Calculated properties

## Si2H6 adsorbed on Si-terminated PtSi(011) (axes b < a < c) precovered with 3.8 CH3 per nm², supercell area of 1.58 nm²
RPBE//rev-vdW-DF2 results
remark: the same calculation in rev-vdW-DF2 missed its lab check on clean surfaces
adsorption energy (negative if bound): 0.25 eV
change in adsorption energy from the clean surface (positive if weaker): 0.03 eV

## O2Si, Si primary knock-on atom (PKA), alpha-quartz phase, 4 bonds to oxygen, simulation cell of 180 atoms at 0 K, initial velocity roughly 3° from [0001] and 42° from head-on to a bonded neighbour, O atom 4.3 Å forward along that line and 0.9 Å off it, one run with recoil energy 46.9 eV
RPBE on r2SCAN geometries results
remark: not checked against measurements
potential energy over the perfect crystal's (at the trajectory's highest frame): 32.52 eV